Computed values

clean InN(0001)-2×2 with In adatoms, neutral B atom on In's site, 1.30 nm² cell by HSE06-D3(BJ)//r2SCAN+rVV10 (remark: r2SCAN+rVV10 missed its lab check; its electronic state is in doubt) => third-atomic-layer segregation energy referenced to the fifth atomic layer (negative if exothermic) -0.17 eV